{"formula": "AuCuAs2O2Se2", "sg": "P-4m2", "xc": "TM", "E_f [eV per atom]": -0.30}
{"formula": "W6Cu7", "sg": "R-3m", "xc": "PBEsol", "E_f [eV per atom]": 0.23}
{"formula": "ZrCoNi2Al4", "sg": "P4/mmm", "xc": "RPA@r2SCAN", "E_f [eV per atom]": -0.45}
{"formula": "YNi3B2", "sg": "P6/mmm", "xc": "HSE06", "E_f [eV per atom]": -0.44}